Computed values

At the HLE17 level, ZrPd2O6 (P-31m, trigonal) shows a CBM effective mass of 0.83 m_e. At the PET-OMAD-S (machine-learned potential) level, InGaAs2 (I-42d) shows an E_f of -0.25 eV atom⁻¹. At the mBEEF level, BaSrLaCa3 (I4/mmm, tetragonal) (remark: doubtful: it includes the strain energy of another functional's geometry) shows a mixing energy relative to BaSr2Ca3 and BaLa2Ca3 in the P4/mmm structure of 26.37 meV per atom. At the r2SCAN meta-GGA level, CaMgBi (I4/mmm, tetragonal) shows a computed bandgap energy of 0.00 eV. At the HSE12 level, Cd4SnGeO8 (C2/m) (remark: without LO-TO splitting) shows a maximum zone-center phonon frequency (no LO-TO splitting) of 662 1/cm. At the DFT (PBEsol) level, In2S (diindium sulfide) (C2/m, monoclinic) shows a near-Fermi-level density of states (DOS, window half-width ≈ 0.2 eV) of 0.221 states/eV per atom. According to r2SCAN meta-GGA, CaBeF4 (I41/a) (+1.8% shear strain between [110] and [001]) has an energy difference ΔE with respect to the unstrained lattice of 0.530 meV per atom and a σ_shear of 0.872 GPa. At the MACE-MPA-0 (machine-learned potential) level, zinc-blende HgSe (F-43m) (-1% uniaxial strain along [111]) shows an energy difference ΔE with respect to the unstrained lattice of 0.512 meV per atom and a uniaxial normal stress (compression negative) of -0.521 GPa.